ordered MoSe<sub>0.5</sub>S<sub>1.5</sub>, 2D sheet | GLLB-SC | hole effective mass (harmonic mean over directions): 0.571 m_0